Computed values

When Ba3Sn4Ge2 [P3m1, trigonal] is calculated with r2SCAN, the formation energy from the elements is -0.7 eV atom⁻¹.
When Cu3SnO5 [P212121] is calculated with r²SCAN+U, the formation energy from the elements is -1.1 eV atom⁻¹.
When TcTe2O6 [Pmmn, orthorhombic] is calculated with r2SCAN, the formation energy from the elements is -1.2 eV atom⁻¹.
We ran r²SCAN+rVV10 on Nb4P3N [R3m, rhombohedral] and found that its formation energy from the elements is -1.1 eV atom⁻¹.